formula & symmetry & system & theory & remark & result & experimental value \\
\hline
HgMn₂S₃ & Imm2, orthorhombic & (100) slab, slab thickness = 4.1 Å & DFT-PBE & - & VBM depth below vacuum 4.57 eV & - \\
AlCu₂InO₄ & C2/m, monoclinic & (010) slab, slab thickness = 4.6 Å & DFT-PBE & - & theoretical bandgap 0.36 eV & - \\
Ga₂Li₆Zn & C2/m, monoclinic & - & RPBE & - & DOS within ~0.4 eV of E_F 0.368 states/eV per atom & - \\
AlN₂Nb & R3̄m, rhombohedral & - & revTPSS & - & DOS within ~0.4 eV of E_F 0.227 states/eV per atom & - \\
CGeSi6 & P3m1 & - & GFN1-xTB (tight binding) & - & DOS within ~0.4 eV of E_F 0.123 states/eV per atom & - \\
Sb₂SnTe₄ & - & Bi_Sn in a sheet, biaxial ε_∥ = +1%, doping level 1 in 4 & DFT-PBEsol & doubtful & total spin magnetic moment of the cell 0.463 μ_B; max. atomic spin moment m_s 0.035 μ_B & - \\
Al₂In₃N₆Sc & C2/m, monoclinic & - & DFT-PBEsol & without LO-TO splitting & ω_max(Γ) 630 cm^-1 & - \\
MoNaO₂ & R3̄m, rhombohedral & (112̄0) slab, slab thickness = 5.6 Å & RPBE & - & VBM depth below vacuum 1.62 eV & - \\
zinc-blende ZnS & F4̄3m, cubic & (110) slab, slab thickness = 11.4 Å & DFT-HSE06 & - & theoretical bandgap 3.65 eV & bulk ZnS (β, F-43m): band gap 3.6 eV (0 K) \\
AlLi₂Pd & F4̄3m, cubic & Zn_Al, 1 out of 8 & BLYP & - & DOS within ~0.4 eV of E_F 0.379 states/eV per atom & - \\
HfTiSi4 & P-1 & - & DFT-PBEsol & - & lattice parameter along the a axis 3.592 Å; unit-cell edge length b 7.195 Å; lattice constant c 8.011 Å & - \\
BiLaO₆Ti₂ & R32, rhombohedral & - & LAK & - & DOS within ~0.4 eV of E_F 0.461 states/eV per atom & - \\
face-centered tetragonal indium metal & - & (001) slab, slab thickness = 13.7 Å & DFT-PBE & - & surface energy σ 0.36 J m⁻² & In (I4/mmm): mean surface energy 0.63 J/m² (generally measured just below melting point) \\
tetragonal gamma-lithium aluminium oxide & - & (001) slab, slab thickness = 4.7 Å & HSE06@PBE & - & theoretical bandgap 5.08 eV & - \\
ScSi₄V & F222, orthorhombic & (110) slab, slab thickness = 4.1 Å & DFT-PBEsol & - & E_vac − E_F 3.77 eV & - \\
WMoSe4 & Pm & sheet, 1 layer & PBE+D3(BJ) & - & ⟨d_NN⟩ 2.534 Å; thickness between the outermost atoms 3.363 Å; lattice parameter along the a axis 3.286 Å; unit-cell edge length b 5.692 Å & - \\
HgMgSeTe & P3m1, trigonal & Oᵢ⁰, cell size N_atoms = 36 & DFT-PBE & doubtful & total spin magnetic moment of the cell 0.186 μ_B; max. atomic spin moment m_s 0.050 μ_B & - \\
AsNi₂P & C2/m, monoclinic & - & WC & - & DOS within ~0.4 eV of E_F 0.496 states/eV per atom & - \\
hafnium titanate & Pmc2₁, orthorhombic & Vac_Ti⁰, cell size N_atoms = 24 & PBE0 & doubtful & theoretical largest eigenvalue gap in the neighborhood of the Fermi level 2.701 eV & HfTiO4 (orthorhombic, Pbcn): optical gap 3.42 eV (film, annealed, indirect allowed transition, XPS Hf:Ti 0.38:0.62, optical absorption) \\
boron nitride & Fmm2, orthorhombic & atomically thin sheet, N = 3 layers & DFT (LDA) & - & energy of cleavage 0.32 J m⁻² & - \\
La₂LuO₆Y & Pm, monoclinic & - & DFT-HSE06 & - & theoretical largest eigenvalue gap in the neighborhood of the Fermi level 5.497 eV; theoretical occupied-unoccupied gap 5.497 eV & - \\
In3NAs2 & Imm2 & (100) surface, 4.0 Å film & DFT-PBEsol & - & theoretical bandgap 1.55 eV & - \\
Mg₂SSe & P3m1, trigonal & (112̄0) slab, slab thickness = 8.3 Å & DFT-PBE & - & EA 3.30 eV & - \\
rutile titanium(IV) oxide & - & - & DFT-r2SCAN & - & theoretical bandgap 2.22 eV & band gap 3.05 eV (rutile, 298 K) \\